Calculated properties

Hf1 O4 Zr1 (No. 7), Ti-for-Hf substitution complexed with a La-for-Zr substitution, long-range-ordered alloy by r2SCAN -> acceptor ionization energy (0/−1) 0.27 eV, (−1/−2) thermodynamic transition level above the valence band edge 3.47 eV, (−2/−3) thermodynamic transition level above the valence band edge 4.42 eV
Ca1 F6 Rh1 (0001) (No. 148), top layer Ca, then 3 F, from the bulk band edges by HSE06 -> conduction band minimum below the vacuum level 7.22 eV
Br2 La1 S2 (No. 12) by r2SCAN+rVV10 -> computed Eg (1L) 1.86 eV, computed monolayer direct band gap 1.88 eV
stannite Cu2ZnSiTe4 (No. 121), Te monovacancy by r2SCAN+rVV10 with HSE06 band edges (remark: further charges may be stable) -> no. of unpaired electrons for defect charge 0 0.00, no. of unpaired electrons for defect charge -1 1, no. of unpaired electrons for defect charge -2 0.00
Y4RhPt3 (Pmm2), (011) surface, ending in half a plane of Pt over Pt, Y, Y and Pt by r2SCAN -> E_vac − EF 3.76 eV
N5 Nb4 (No. 87), dilute limit of Si doping by r2SCAN (remark: it replaces Nb; with a chemical potential of -2.73 eV for the replaced atom) -> heat of solution with respect to the pure elemental solute -0.09 eV
Mg2AsN3 (Cmc21), neutral Mg vacancy, Mg-rich by r2SCAN -> change in total magnetic moment 0.0 μB
SrCrO4 (I41/a), interstitial H by HSE06 -> (+1/0) thermodynamic transition level above the valence band edge 2.22 eV, donor ionization energy (+1/0) 1.63 eV